compound	space group	system	theory	result
Si5C	Imm2, orthorhombic	-	MS-B86bl	density of states within about 0.2 eV of the Fermi level 0.038 states/eV per atom
Cu3PS4	I-42m	-	PBEsol	bulk modulus 95 GPa
LaAuAl3	I4mm	-	PBEsol	resistivity times mean free path, ρλ (along c) 22.95 10⁻¹⁶ Ω m²
MoNiGe	Pnma, orthorhombic	-	PBEsol	density of states within about 0.4 eV of the Fermi level 0.752 states/eV per atom; shear modulus (Hill average) 67.47 GPa; Young's modulus (Hill average) 184.1 GPa; Poisson's ratio (Hill average) 0.364; longitudinal speed of sound in a polycrystal 5.762 km/s; transverse speed of sound in a polycrystal 2.663 km/s
K2MnCl4Br2	I4/mmm	-1.2% biaxial strain in the (001) plane	DD-r²SCANH	largest spin moment on one atom 3.510 μB
ordered Cd0.6Zn0.4Te	R3m, rhombohedral	-	PBEsol	bulk modulus 44 GPa
CaAl2B2O7	R32	-	HSE06	calculated smallest direct gap 6.525 eV
TaGaF6	Fm-3m	-	r²SCANh	calculated smallest direct gap 5.364 eV